Simulation summary

According to r2SCAN, F₄PmRb (Pnma, #62) has a VB1–VB2 splitting of 0.00 eV. At the r²SCAN+U level, CuFeLa₂O₆ (R3̄, #148) shows a hydrostatic pressure coefficient of the energy gap of 1.6 meV/GPa, a calculated dE_g/d ln V of -0.29 eV, a calculated direct-gap volume deformation potential aV of -0.98 eV, a logarithmic derivative of the magnetic moment with respect to volume of 0.20 and a bulk modulus of elasticity of 177 GPa. According to r2SCAN, B₆Ba₇HfO₁₈ (R3̄, #148) has a B quadrupolar coupling constant CQ (absolute value) of 2.53 MHz and a highest B NQR frequency of 1.30 MHz. At the r2SCAN level, InNi₅V (P4/mmm, #123) shows a wavelength of the reflectance dip of 700 nm and a R_min at the reflectivity dip of 64 %. According to r²SCAN+U, Br₂Cu₃F₆Ti (C2/m, #12) has an atomic volume of 18.3 Å3/atom. At the r2SCAN level, Mo₂Ta₅Ti₅ (C2/m, #12) shows a Ta–Mo nearest-neighbor distance of 2.69 Å, a Ti–Mo nearest-neighbor distance of 2.74 Å, a Ti–Ta nearest-neighbor distance of 2.77 Å and a NN Ta–Ta separation of 2.81 Å. At the r2SCAN level, F₆Na₂PuRb (R3, #146) shows an energy offset ΔE to the next same-spin valence band of 0.14 eV. According to r²SCAN+U+rVV10, CsI₈Pb₂V (P1̄, #2) has a size of the spin moment per vanadium atom with spin-orbit interaction included of 2.00 μ_B.